DFT results

Compound	System	Method	Remark	Largest harmonic wavenumber of the hydrogen vibrations [cm⁻¹]	Bader atomic charge of H [e]
O vacancy with one H inside, in amorphous InNbO (cation ratio In:Nb = 5:1)	charge -1, with H bonded to Nb at 1.82 Å, and 2.31 Å from the nearest O	r2SCAN	a learned potential made the glass; this method's wavenumbers just missed their lab check	1483	-0.43
O vacancy with one H inside, in amorphous InYO (cation ratio In:Y = 5:1)	charge -1, with H bonded to In at 2.06 Å, In at 2.16 Å, Y at 2.34 Å, and 2.53 Å from the nearest O	r2SCAN	a learned potential made the glass; this method's wavenumbers just missed their lab check	1089	-0.56
interstitial hydrogen in amorphous indium tantalum oxide (In:Ta = 5:1)	charge -1, with H bonded to In at 1.83 Å, Ta at 1.95 Å, and 2.27 Å from the nearest O	r2SCAN	a learned potential made the glass; this method's wavenumbers just missed their lab check	1648	-0.44
interstitial H in a non-crystalline In-Mg-Zn mixed oxide (In:Mg:Zn = 3:1:2 by moles of metal)	charge -1, with H bonded to Zn at 1.64 Å, In at 1.86 Å, and 2.52 Å from the nearest O	r2SCAN	a learned potential made the glass; this method's wavenumbers just missed their lab check	1738	-0.42
an O vacancy holding one H in amorphous In-Al-Zn oxide (In:Al:Zn = 3:1:2)	charge -1, with H bonded to In at 1.74 Å, and 2.54 Å from the nearest O	r2SCAN	a learned potential made the glass; this method's wavenumbers just missed their lab check	1740	-0.39
interstitial H in a non-crystalline In-Sn-Zn mixed oxide (In:Sn:Zn = 4:1:1 by moles of metal)	charge -1, with H bonded to In at 1.77 Å, In at 1.79 Å, and 2.26 Å from the nearest O	r2SCAN	a learned potential made the glass; this method's wavenumbers just missed their lab check	2046	-0.43
interstitial hydrogen in amorphous indium tin oxide (In:Sn = 5:1)	charge -1, with H bonded to Sn at 1.80 Å, In at 2.40 Å, and 2.67 Å from the nearest O	r2SCAN	a learned potential made the glass; this method's wavenumbers just missed their lab check	1554	-0.45
interstitial hydrogen in amorphous indium silicon oxide (In:Si = 5:1)	charge -1, with H bonded to In at 1.78 Å, In at 2.33 Å, and 2.50 Å from the nearest O	r2SCAN	a learned potential made the glass; this method's wavenumbers just missed their lab check	1577	-0.42